Calculated properties

With DFT (r2SCAN), we obtain for Mo6ScNa9O24 (R-3) a deintercalation potential of the least strongly bound Na atom of 5.07 V, a decrease in cell volume on removing the least strongly bound Na atom of -6.9 Å^3, a binding energy of the most weakly bound Na atom of 5.07 eV and a change in total magnetic moment of the cell on removing one Na atom of 1 Bohr magnetons.